Computed values

Within DFT (r2SCAN), tetragonal Pt₄ZrSc₃ (space group I4/mmm, No. 139) is found to have a lightness (L*) of 78, a color coordinate a* of -6, a CIELAB yellow-blue coordinate b* of 46 and a CIELAB chroma of 46.